crystal	symmetry	method	remark	E_form [eV per atom]
SnZnTe2	R-3m	GGA-PBEsol	-	-0.21
vacancy-ordered double perovskite Rb2SeBr6	-	SCAN	doubtful: it includes the strain energy of another functional's geometry	-1.19
rhombohedral ordered HgS0.8Se0.2	R3m, No. 160	GGA-PBEsol	-	-0.18
Ti4MoC5	R-3m	SCAN	doubtful: it includes the strain energy of another functional's geometry	-0.83
tetragonal SbGa2AlN4	P-42m, No. 111	PET-OMat-S (machine-learned potential)	-	-0.20
tetragonal MgLu2O4	I4/mmm, No. 139	SevenNet-l3i5 (machine-learned potential)	-	-3.07
IrCu	R-3m	LAK	-	0.05
orthorhombic Pb2GeSiO8	Cmm2, No. 35	GGA-PBEsol	-	-1.50